DFT results

rev-vdW-DF2 run on H2 on the Si/Ti-terminated C54 TiSi2(131) surface (a < b < c setting) finished: smallest bond length between H of the adsorbate and Ti of the surface = 2.10 angstrom, internal H-H bond length of the adsorbate = 0.78 angstrom